Computed values

We ran r²SCAN+rVV10 on monoclinic C10H8CdN6Se2 [P21/c, no. 14] and found that its B/G is 2.87, its longitudinal speed of sound is 2.89 km s⁻¹, its shear-wave speed c_s is 1.41 km s⁻¹, its average sound velocity is 1.58 km s⁻¹, its T_Debye is 204 K and its minimum lattice contribution to the thermal conductivity is 0.59 W/(m·K).
We ran r²SCAN on rhombohedral PdCo8Hf3 [R3m, no. 160] and found that its mean Bader basin volume V_Bader of Hf is 13.2 Å3, its mean Bader basin volume V_Bader of Co is 12.9 Å3 and its mean Bader basin volume V_Bader of Pd is 17.4 Å3.
When Tl2MnBr4Cl2 [I4/mmm] is calculated with HSE06, the calculated E_g^dir is 1.08 eV and the calculated band gap including spin-orbit coupling is 1.06 eV.
We ran r²SCAN on tetragonal SnIn2Y [P4/mmm, no. 123] and found that its d_NN(In–In) is 3.22 Å and its shortest Y–Sn distance is 3.22 Å.
We ran r²SCAN+rVV10 on Cs3SbS4 [Pnma] and found that its density-of-states mass of conduction electrons is 0.80 m₀, its 300 K effective density of conduction-band states N_C is 1.8e+19 per cm³, its energy separation to the next conduction band is 0.19 eV, its effective mass of holes is 11 m₀, its hole density-of-states effective mass is 7.3 m₀ and its N_v at 300 K is 4.9e+20 per cm³.
When Bi2Te [I41/amd] is calculated with HSE06, the calculated band gap is 0.00 eV.
We ran r²SCAN on monoclinic Al4Fe3 [C2/m, no. 12] and found that its bulk elastic modulus is 132 GPa.
We ran r²SCAN on orthorhombic Ga3RhHf4 [Pmm2, no. 25] and found that its d_NN(Ga–Ga) is 2.50 Å, its shortest Rh–Ga distance is 2.60 Å, its shortest Hf–Rh distance is 2.66 Å and its shortest Hf–Ga distance is 2.75 Å.
We ran r²SCAN on tetragonal SnAl3Ag12 [P4/mmm, no. 123] and found that its density of states at the Fermi energy including spin-orbit interaction is 0.31 per eV per atom.
We ran r²SCAN on rhombohedral AlPd6Ba2B [R-3m, no. 166] and found that its E_form is -0.59 eV atom⁻¹.
When monoclinic H2BrI [Cm, no. 8] is calculated with HSE06, the calculated band gap is 4.70 eV.
When colquiriite-type GaSrLiF6 is calculated with r²SCAN, the bulk elastic modulus is 63 GPa.